formula, space group, case, method, mean distance to the nearest neighbour [Å], distance between the film's outermost nuclei [Å], shortest distance between two atoms [Å]
Al3 Cu1, "P-3m1, #164", "(10-10) slab, 4.8 Å slab", PBEsol, 2.554, 2.775, 2.489